DFT results

Task: estimate the optPBE-vdW result for Co1 Ge2 Ni3 (#156) (remark: doubtful: it includes the strain energy of another functional's geometry).
Answer: energy of formation -0.18 eV per atom